{"formula": "YWO4(11-1) slab", "sg": "P2/c", "xc": "r2SCAN meta-GGA", "γ_surf [J/m2]": 0.83}
{"formula": "CsRbPbS3", "sg": "P-1", "xc": "r2SCAN meta-GGA", "V/N [Å^3/atom]": 36.1}
{"formula": "LaYAl2O6", "sg": "P21/m", "xc": "r2SCAN meta-GGA", "bulk elastic modulus [GPa]": 198}
{"formula": "Sc4Mo12N21(13-3) slab", "sg": "Cm", "xc": "DFT (PBEsol)", "γ_surf [J/m2]": 2.48}
{"formula": "Cs2Zn2ZrSe4S", "sg": "C2/m", "xc": "HSE06 hybrid DFT", "calculated smallest direct gap [eV]": 1.42, "calculated fundamental gap including spin–orbit effects [eV]": 1.41}
{"formula": "NdAgCl4(001) slab", "sg": "P4/nbm", "xc": "r2SCAN+rVV10", "γ_surf [J/m2]": 0.41}
{"formula": "NaMgAl13Te20", "sg": "P1", "xc": "r2SCAN+rVV10", "ΔH_f [eV atom⁻¹]": -0.58}
{"formula": "Sc3WRu4", "sg": "P4/mmm", "xc": "r2SCAN meta-GGA", "V/N [Å^3/atom]": 15.9}
{"formula": "BaZr5P6", "sg": "P-3m1", "case": "(10-11) surface", "xc": "r2SCAN meta-GGA", "remark": "perhaps lowered by a distortion", "γ_surf [J/m2]": 1.10}
{"formula": "Ba2PCl", "sg": "R-3m", "xc": "r2SCAN+rVV10", "net magnetic moment μ [μB per atom]": 0.00}
{"formula": "B4C", "sg": "Cm", "xc": "derived from HSE06, and from the study of doping limits (r2SCAN, against HSE06's band edges)", "energy difference between the n-type and p-type doping limits [eV]": 2.05}
{"formula": "Nb(SeO3)F3", "sg": "R-3", "xc": "r2SCAN+rVV10", "ρ_calc [g/cm³]": 4.06, "E_compound − E_competing phases [meV per atom]": 45, "cohesive energy (E_coh) [eV atom⁻¹]": 4.85}
{"formula": "RbThS2", "sg": "R-3m", "case": "(10-11) surface", "xc": "r2SCAN meta-GGA", "γ_surf [J/m2]": 0.54}
{"formula": "Ga3Al5O12", "sg": "R3c", "case": "K in an interstitial position", "xc": "r2SCAN, against HSE06's band edges", "donor ionization energy ΔE_D from the conduction band edge [eV]": 0.91, "ionization energy of the deepest defect level, measured from the nearer band edge [eV]": 0.91}
{"formula": "Cd15Be4GaS20", "sg": "P1", "xc": "r2SCANh", "V/N [Å^3/atom]": 22.5}
{"formula": "CsCa8Ga9Ta2Si6TeO42", "sg": "C2", "xc": "r2SCANh", "ΔH_f [eV atom⁻¹]": -2.77}
{"formula": "BaGeN2", "sg": "Cmce", "xc": "HSE06 hybrid DFT", "calculated bandgap [eV]": 3.47}
{"formula": "Zr2Re7N14", "sg": "Cmcm", "xc": "r2SCAN meta-GGA", "net magnetic moment μ [μB per atom]": 0.00}
{"formula": "Ba32Y15CuO48F16", "sg": "Cm", "xc": "r2SCAN meta-GGA", "net magnetic moment μ [μB per atom]": 0.02}
{"formula": "Rh3Au2Al4", "sg": "I4/mmm", "xc": "r2SCAN meta-GGA", "net magnetic moment μ [μB per atom]": 0.00}
{"formula": "Ti7Ga4B8", "sg": "P-6m2", "xc": "r2SCAN meta-GGA", "V/N [Å^3/atom]": 11.7}
{"formula": "Ru3Ir", "sg": "P63/mmc", "case": "(20-21) surface", "xc": "r2SCAN meta-GGA", "workfunction [eV]": 5.06}
{"formula": "Pb3W2Te7", "sg": "P1", "xc": "r2SCAN+rVV10", "V/N [Å^3/atom]": 30.7}
{"formula": "YNi4Si", "sg": "Cmmm", "xc": "r2SCAN meta-GGA", "ρ_calc [g/cm³]": 7.32, "E_compound − E_competing phases [meV per atom]": -55, "cohesive energy (E_coh) [eV atom⁻¹]": 5.15, "N(E_F) [per eV per atom]": 0.59}
{"formula": "BaEr2Se4", "sg": "Pnma", "case": "start: r²SCAN", "xc": "GW (G0W0@r2SCAN)", "remark": "4f levels left out", "calculated bandgap [eV]": 2.75}
{"formula": "Ag2Au3Sc5O10", "sg": "C2/m", "xc": "HSE06 hybrid DFT", "calculated smallest direct gap [eV]": 3.36, "calculated fundamental gap including spin–orbit effects [eV]": 2.97}
{"formula": "CaPbTeO6", "sg": "P42nm", "xc": "r2SCAN+rVV10", "ΔH_f [eV atom⁻¹]": -1.65}
{"formula": "Cs2Sn2O3", "sg": "I213", "xc": "r2SCAN meta-GGA", "ρ_calc [g/cm³]": 4.98, "E_compound − E_competing phases [meV per atom]": 10, "cohesive energy (E_coh) [eV atom⁻¹]": 3.89, "lab value": "Cs2Sn2O3 (orthorhombic, Pnma): density 4.84 g/cm³"}
{"formula": "barium metasilicate", "sg": "P63/mmc", "xc": "r2SCAN, averaged at 300 K, over all directions", "average effective mass of holes [m_e]": 3.10}
{"formula": "Ca2MgTe3", "sg": "P63/mcm", "xc": "r2SCAN+rVV10", "shear elastic modulus [GPa]": 26, "Young's modulus (Y) [GPa]": 65}
{"formula": "Sr3La4Ge13", "sg": "Cmcm", "xc": "DFT (PBEsol)", "ρ_calc [g/cm³]": 6.07, "E_compound − E_competing phases [meV per atom]": 32, "N(E_F) [per eV per atom]": 0.43}
{"formula": "Ti5Sn17O38(AsO6)(AsO4)", "sg": "C2", "xc": "r2SCANh", "calculated bandgap [eV]": 2.12}